First-principles data

When a sheet of BiSbSe2Te [C2/m] (2 layers) is calculated with PBE+D3, the ionization potential is 5.06 eV.
We ran r2SCAN meta-GGA on the CuInSeS(010) surface [Cc] (8.0 Å slab) and found that its ionization potential is 5.16 eV.